First-principles data

Compound, Symmetry, Case, Theory, Result
trigonal AlGaP2, P3m1, +2% biaxial strain in the (0001) plane, GFN1-xTB (tight binding), "energy relative to the unstrained cell 8.202 meV/atom; mean in-plane stress, positive in tension 2.881 GPa"
CSi5, C222, +1.5% biaxial strain in the (010) plane, r²SCAN, "energy relative to the unstrained cell 5.171 meV/atom; mean in-plane stress, positive in tension 3.333 GPa"
tetragonal CuAgPS4, I-4, -0.75% biaxial strain in the (001) plane, MACE-MPA-0 (machine-learned potential), "energy relative to the unstrained cell 0.154 meV/atom; mean in-plane stress, positive in tension -0.143 GPa"
orthorhombic Pt4Rh3, Immm, -2.4% uniaxial strain along [001], PET-MAD-S 1.6 (machine-learned potential), "energy relative to the unstrained cell 7.177 meV/atom; uniaxial stress, positive in tension -6.962 GPa"